First-principles data

Within r2SCAN, ZnO (zinc oxide) [P63mc] (wurtzite structure, in shear on (10-10) along [-12-10], other stresses relaxed) is found to have a d(Zn–O) of the most stretched bond at shear strain γ = 17.5% of 1.980 Å, a d(Zn–O) of the most stretched bond at shear strain γ = 21% of 1.984 Å, a d(Zn–O) of the most stretched bond at shear strain γ = 24.5% of 1.991 Å, a d(Zn–O) of the most stretched bond at shear strain γ = 26.2% of 1.994 Å and a d(Zn–O) of the most stretched bond at shear strain γ = 28% of 1.999 Å.